Calculated properties

Hf6BaN9 (P2/m) by r2SCAN (remark: the magnetic order is undecided) → net magnetic moment 0.03 μB per atom
NiCo2Nb3Si3 (Pnma) by r2SCAN → volume 13.2 Å³ per atom
Sn3Cd2S8 (R-3m) by HSE06+D3 → calculated band gap 1.66 eV
NiFeTiZrSb2 (P21/m) by r2SCAN+rVV10 → calculated band gap 0.00 eV
Mg5N3 (Cmcm), (010) surface by learned potential, on a structure that it relaxed and DFT didn't → adsorption energy of C by a learned potential, on a structure that it relaxed and DFT didn't 2.63 eV
Cu2Sr5O8 (I4/mmm) by r2SCAN+U → net magnetic moment 0.00 μB per atom
La2CCl2 (P-3m1) by r2SCAN+rVV10 → formation energy -1.68 eV per atom
InGa3Se5 (I212121) by HSE06 → calculated least direct gap 0.72 eV, calculated band gap with spin-orbit coupling 0.65 eV
Co2CaP2 (I4/mmm) by r2SCAN → bulk modulus 100 GPa
Ta4Cu2O11 (10-1) (C2/c) by r2SCAN+U → surface energy 1.09 J/m²
Lu2Si2O7 (C2/m), (110) surface by r2SCAN+rVV10 → ionization potential 6.82 eV
BeBCN3 (C2221) by r2SCAN → formation energy -0.72 eV per atom
Al3GaN4 (Pmn21) by r2SCAN → volume 10.7 Å³ per atom
Cd2GeS4 (Fd-3m) by r2SCAN → bulk modulus 78 GPa
half-Heusler NbCoSb (F-43m) by r2SCAN+rVV10 → formation energy -0.20 eV per atom
SnBeZnSiN4 (Pc), B atom occupying a Si lattice site by the study of a defect (r2SCAN, against HSE06's band edges) → defect's formation energy in mid-gap, under the growth that favours it 1.83 eV
Al6Be2Ru3Sc (10-11) (P6/mmm) by PBEsol → surface energy 2.05 J/m²
Sn6CrGe6Te13 (R3) by r2SCAN → net magnetic moment 0.15 μB per atom
scandium pyrogermanate (10-1) (C2/c) by r2SCAN → surface energy 1.08 J/m²
rubidium tetrachlorozincate (010) (Pnma) by r2SCAN+rVV10 (remark: perhaps lowered by a distortion) → surface energy 0.20 J/m²
Ni6Zn5Sb2 (R-3m) by r2SCAN → density 8.12 g/cm³, cohesive energy 3.32 eV/atom, states at Fermi level 0.424 per eV per atom
PtHf6C4Cl3 (C2/m) by r2SCAN → density 10.49 g/cm³, energy above competing phases 98 meV/atom, cohesive energy 6.90 eV/atom, states at Fermi level 0.17 per eV per atom
indium monoselenide (P-3m1) by r2SCAN → net magnetic moment 0.00 μB per atom
Ba7Sr6HgO28 (P-1), gap: HSE06, wavelength: 589, thickness: 500 by r2SCAN with independent particles and HSE06's gap, where absorption reaches 1 per μm → photon energy at which absorption reaches 1 per μm 3.33 eV